- tantalum vanadium molybdenum oxide (TaVMo2O11) (R3m), nanosheet, 2-layer stack: rev-vdW-DF2 (remark: doubtful) conduction band minimum below the vacuum level 7.95 eV
- Zr-Ti-Au-Ag compound Zr3Ti5Au2Ag2 (Imm2): EAM (force field) (remark: doubtful: it relaxed to a cell whose proportions differ from the given one's by over 8%) aggregate shear-wave velocity VS 1.774 km s⁻¹, elastic-constant Debye temperature TD 222.7 K
- Ba-Pd-Zn-Ga compound Ba2PdZn3Ga4 (P-4m2): HSE03 DOS within ~0.4 eV of EF 0.421 states/eV per atom
- Bi2AsSe (R-3m): MACE-MPA-0 (machine-learned potential) (remark: doubtful: it relaxed to a cell whose proportions differ from the given one's by over 8%) ΔEf -0.14 eV per atom
- Zr4RuAlC2 (P-6m2): PET-OMat-S (machine-learned potential) (remark: without LO-TO splitting) highest optical phonon frequency at Γ 526 cm-1
- Co-Pd-Ni compound Co5PdNi6 (Cmmm): r2SCAN unit-cell edge length a 3.496 angstrom, b lattice parameter 10.46 angstrom, lattice parameter c 7.239 angstrom, mass density 9.454 g cm⁻³, average distance from each atom to its closest neighbor 2.438 angstrom, min. internuclear distance 2.321 angstrom
- Ir8Co (I4/mmm), neutral Ir vacancy (next to 1 Co and 11 Ir), 27-atom cell: r2SCAN mean outward displacement of first-shell atoms from the defect site -0.028 angstrom, largest displacement of a host atom 0.047 angstrom
- V-W-Ir compound VWIr2 (P4/mmm), neutral vacancy on the iridium sublattice, relative to the pure elements, supercell of 32 atoms: optB88-vdW (remark: doubtful: it includes the strain energy of another functional's geometry) defect formation energy 3.31 eV
- L12 MnPt3, silicon-for-platinum substitution, 1 in every 24 substituted: HSEsol (remark: doubtful: the cells may be in different spin or electronic states, so their differences needn't come from the stated change) net spin magnetisation per cell 37.73 μB
- hafnium niobium aluminum carbide (Hf5NbAl2C4) (P3m1), neutral vacancy on the hafnium sublattice (site 3 of 5), 36-atom simulation cell: PBEsol DOS within ~0.4 eV of EF 0.320 states/eV per atom
- Zr2RuPd (P4/mmm), neutral Ru vacancy, 32-atom cell, from the pure elements: PBEsol defect formation energy 1.75 eV
- yttrium gallium tin germanide (Y4Ga2SnGe3) (Cm): HSE06 DOS within ~0.4 eV of EF 0.393 states/eV per atom, excess enthalpy over a mechanical mixture of Immm Y2GaGe2 and Immm Y2GaSn2 18.28 meV atom⁻¹